Simulation summary

Formula & System & Theory & Remark & Result \\
\hline
amorphous InGaO_x (In/Ga = 2/1) & O atom (bonded to 3 In and 1 Ga; 3.21 Å from the defect) at an O vacancy holding one H (charge +1; as H on metal; the missing O was bonded to 2 In and 2 Ga; nearest metals Ga at 2.0 Å, In at 2.0 Å, In at 2.2 Å, Ga at 2.5 Å and Ga at 3.7 Å) & r²SCAN & such values missed their lab check; a learned potential made the glass & C_Q(¹⁷O) 2.04 MHz; electric-field-gradient (EFG) asymmetry η 0.64 \\
amorphous InGaO_x (In/Ga = 1/1) & O atom (bonded to 1 In and 2 Ga; to 2 In and 2 Ga without the defect; 3.15 Å from the defect) at interstitial H (charge +1; as a hydroxyl; nearest metals Ga at 2.3 Å, Ga at 2.5 Å, In at 2.7 Å, In at 2.8 Å and Ga at 3.3 Å) & r²SCAN & such values missed their lab check; a learned potential made the glass; includes a lasting rearrangement of the glass & C_Q(¹⁷O) -5.11 MHz; electric-field-gradient (EFG) asymmetry η 0.61 \\
amorphous In-Zn oxide (In:Zn = 2:1) & O atom (bonded to 4 In; 3.26 Å from the defect) at an O vacancy with one H 4.4 Å away (charge -1; as H on metal; the missing O was bonded to 2 In and 2 Zn; the metals nearest to the vacant site are In at 1.8 Å, In at 2.0 Å, Zn at 2.2 Å, Zn at 3.2 Å and In at 3.5 Å) & r²SCAN & such values missed their lab check; a learned potential made the glass; the structure isn't a minimum in HSE06; it may ionize in a larger cell; metals trap two of the electrons, and in HSE06 such forms are almost never as stable as charge +1 & C_Q(¹⁷O) -2.30 MHz; electric-field-gradient (EFG) asymmetry η 0.68 \\
a-InGaZnO (In:Ga:Zn = 1:2:1) & O atom (bonded to 1 In and 2 Ga at 1.85 to 2.07 Å), defect-free, quenched sample 6 & r²SCAN & such values missed their lab check; a learned potential made the glass & C_Q(¹⁷O) 5.91 MHz; electric-field-gradient (EFG) asymmetry η 0.08 \\
amorphous GaZnO_x (Ga/Zn = 1/2) & O atom (bonded to 2 Ga and 1 Zn; 2.86 Å from the defect) at an O vacancy (charge 0; the missing O was bonded to 1 Ga and 2 Zn; nearest metals Ga at 1.5 Å, Zn at 1.5 Å, Zn at 1.9 Å, Ga at 3.0 Å and Zn at 3.3 Å) & LAK on r²SCAN geometries & such values missed their lab check; a learned potential made the glass & C_Q(¹⁷O) 4.14 MHz \\
amorphous InZnO_x (In/Zn = 1/1) & O atom (bonded to 3 In and 1 Zn at 1.99 to 2.24 Å), defect-free, quenched sample 5 & r²SCAN & such values missed their lab check; a learned potential made the glass & C_Q(¹⁷O) 3.89 MHz; electric-field-gradient (EFG) asymmetry η 0.82 \\
amorphous InGaO_x (In/Ga = 1/2) & O atom (bonded to 1 In and 2 Ga at 1.81 to 2.28 Å) (the higher in coupling of 2 such), defect-free, quenched sample 8 & r²SCAN & such values missed their lab check; a learned potential made the glass & C_Q(¹⁷O) 6.05 MHz; electric-field-gradient (EFG) asymmetry η 0.46 \\
a-InGaZnO (In:Ga:Zn = 2:1:3) & O atom (bonded to 2 In, 1 Ga and 1 Zn; to 1 In, 1 Ga and 1 Zn without the defect; 2.87 Å from the defect) at an O vacancy (charge +2; the missing O was bonded to 3 In and 1 Zn; nearest metals In at 2.3 Å, In at 2.3 Å, In at 2.4 Å, Zn at 2.8 Å and Zn at 3.3 Å) & HSE06 on r²SCAN geometries & such values missed their lab check; a learned potential made the glass & C_Q(¹⁷O) -3.65 MHz \\
a-InGaZnO (In:Ga:Zn = 1:4:1) & O atom (bonded to 2 Ga and 1 Zn; 2.97 Å from the defect) at an O vacancy (charge 0; the missing O was bonded to 1 In, 2 Ga and 1 Zn; nearest metals Ga at 1.5 Å, Zn at 1.8 Å, In at 2.3 Å, Ga at 2.8 Å and Zn at 3.1 Å) & LAK on r²SCAN geometries & such values missed their lab check; a learned potential made the glass & C_Q(¹⁷O) 4.53 MHz \\
amorphous GaZnO_x (Ga/Zn = 2/1) & O atom (bonded to 2 Ga and 1 Zn; 2.78 Å from the defect) at interstitial H (charge -1; as a hydroxyl; nearest metals Ga at 2.5 Å, Zn at 2.6 Å, Ga at 2.7 Å, Zn at 2.7 Å and Zn at 2.9 Å) & LAK on r²SCAN geometries & such values missed their lab check; a learned potential made the glass; metals trap two of the electrons; includes a lasting rearrangement of the glass & C_Q(¹⁷O) 5.54 MHz \\
amorphous In$_2$O$_3$ (a-In$_2$O$_3$) & O atom (bonded to 4 In at 2.12 to 2.35 Å), defect-free, quenched sample 6 & HSE06 on r²SCAN geometries & such values missed their lab check; a learned potential made the glass; the sign means little, as η is near 1 & C_Q(¹⁷O) -1.59 MHz \\
amorphous Ga$_2$O$_3$ (a-Ga$_2$O$_3$) & O atom (bonded to 4 Ga at 1.85 to 2.16 Å), defect-free, quenched sample 6 & r²SCAN & such values missed their lab check; a learned potential made the glass & C_Q(¹⁷O) 2.07 MHz; electric-field-gradient (EFG) asymmetry η 0.86 \\
amorphous GaZnO_x (Ga/Zn = 1/1) & O atom (bonded to 1 Ga and 3 Zn at 1.91 to 2.04 Å), defect-free, quenched sample 3 & HSE06 on r²SCAN geometries & such values missed their lab check; a learned potential made the glass & C_Q(¹⁷O) -1.97 MHz \\
amorphous GaZnO_x (Ga/Zn = 5/1) & O atom (bonded to 3 Ga; 3.68 Å from the defect) at interstitial H (charge -1; as a hydroxyl; nearest metals Ga at 2.3 Å, Ga at 2.4 Å, Ga at 2.6 Å, Ga at 2.7 Å and Zn at 3.1 Å) & LAK on r²SCAN geometries & such values missed their lab check; a learned potential made the glass; metals trap two of the electrons & C_Q(¹⁷O) 5.35 MHz \\
amorphous In-Ga-Zn oxide (In:Ga:Zn = 2:3:1) & O atom (bonded to 1 In and 2 Ga at 1.88 to 2.08 Å), defect-free, quenched sample 4 & r²SCAN & such values missed their lab check; a learned potential made the glass & C_Q(¹⁷O) 5.09 MHz; electric-field-gradient (EFG) asymmetry η 0.74 \\
amorphous InGaO_x (In/Ga = 3/1) & O atom (bonded to 4 In at 2.04 to 2.32 Å), defect-free, quenched sample 8 & r²SCAN & such values missed their lab check; a learned potential made the glass & C_Q(¹⁷O) -3.29 MHz; electric-field-gradient (EFG) asymmetry η 0.37 \\